TaV5Sn6 [Immm] / WC (remark: doubtful: it includes the strain energy of another functional's geometry) / energy of mixing from VSn and TaSn in the P6/mmm structure 12.18 meV/atom